- AlN(10-10), with one NH2 on each top Al and one H on each top N, reaction N-AlMe(OiPr)* + H → N-Al(OiPr)* + CH4 (ligand's removal by a hydrogen atom; following N-H* + AlMe2(OiPr) → N-AlMe(OiPr)* + CH4; the grafted Al is bonded to one N and one NH2 of the surface), 0.93 nm² cell: rev-vdW-DF2//r2SCAN+rVV10 (remark: not checked against measurements) adsorption energy prior to reaction, negative for binding -0.33 eV, energy of reaction between isolated reactants and isolated products -1.40 eV, ΔE_rxn from the separated reactants to the adsorbed products, prior to desorption -1.56 eV, ΔE_des of the gaseous product 0.16 eV
- bare Si0.5Ge0.5(001)-2×1 surface, epitaxially strained to silicon (−2.0%), reaction AsH3(g) → AsH2* + H* (dissociative adsorption; AsH2 goes to the Ge atom and H to the Si atom) at the two atoms of one dimer (bare Si and bare Ge), 2.36 nm² surface cell: rev-vdW-DF2//r2SCAN+rVV10 (remark: not checked against measurements; one random arrangement of the alloy; the adsorbed state is at another site) adsorption energy prior to reaction, negative for binding -0.89 eV
- α-cristobalite SiO2(101) with 4.9 single silanols per nm², etch step (*O)3Si(OCH3) + H2O(g) → (*O)3Si(OH) + CH3OH(g) (H2O replacing OCH3), 1.63 nm² cell: HSE06-D3(BJ)//r2SCAN+rVV10 with a ωB97M-V cluster correction (remark: not checked against measurements) pre-reaction adsorption energy (negative = favorable) -0.68 eV, E(separated products) − E(separated reactants) 0.13 eV, ΔE (separated reactants → adsorbed products) -0.52 eV, E_des of the gaseous product 0.66 eV
- Si(110), with one H on each top Si atom, etch step (*Si)SiF3 + HF(g) → *SiH + SiF4(g) (HF breaking the last Si-Si back bond; once the site has reacted with 2 HF), 1.25 nm² cell: rev-vdW-DF2//r2SCAN+rVV10 (remark: not checked against measurements) pre-reaction adsorption energy (negative = favorable) -0.19 eV
- (0001) surface of β-Si3N4 covered by 6.0 NH2 and 6.0 NH per nm², reaction N-WCl4* + NH3 → N-WCl3(NH2)* + HCl (co-reactant's ligand exchange; following N-H* + WCl5 → N-WCl4* + HCl; the grafted W is bonded to one N of the surface; one surface proton has also moved), 1.50 nm² surface cell: r2SCAN+rVV10 (remark: not checked against measurements) adsorption energy prior to reaction, negative for binding -0.99 eV, energy of reaction between isolated reactants and isolated products 0.74 eV, reaction energy for the lowest-energy site found, between separated reactants and separated products 0.59 eV, ΔE_rxn from the separated reactants to the adsorbed products, prior to desorption 0.07 eV, ΔE_des of the gaseous product 0.67 eV
- adsorbate-free m-WO3(001), ligand transfer O* + SOCl2 → O-SOCl* + Cl*, which hands Cl to a top W atom (originally bonded to 5 O), 1.08 nm² surface cell: HSE06-D3(BJ)//r2SCAN+rVV10 (remark: not checked against measurements) pre-reaction adsorption energy, negative for a bound state -0.90 eV, lowest reaction energy found among the sites, separated reactants to product -0.69 eV
- (110) ZnF2 surface, ligand transfer F* + Al(CH3)3 → CH3* + AlF(CH3)2, which hands CH3 to a top Zn atom (originally bonded to 5 F), 1.65 nm² surface cell: r2SCAN+rVV10 (remark: not checked against measurements) pre-reaction adsorption energy, negative for a bound state -1.81 eV, E_rxn, isolated reactants to isolated products 0.13 eV
- amorphous HfF4, ligand transfer F* + SiCl4 → Cl* + SiFCl3, which hands Cl to a top Hf atom (originally bonded to 6 F), 1.39 nm² cell: r2SCAN+rVV10 (remark: not checked against measurements; one site of one small amorphous model) pre-reaction adsorption energy, negative for a bound state -0.52 eV, E_rxn, isolated reactants to isolated products -0.36 eV, ΔE_rxn (separated reactants → adsorbed products, before desorption) -0.83 eV, energy change on desorption of the gaseous product 0.47 eV